Computed values

compound & system & method & ⟨d(H–Hf)⟩ over 2 Hf neighbors of the defect H [Å] \\
\hline
m-hafnium oxide & interstitial H complexed with Sn on the Hf site, charge state -1, C1 symmetry & PBEsol at r2SCAN's lattice & 2.064 \\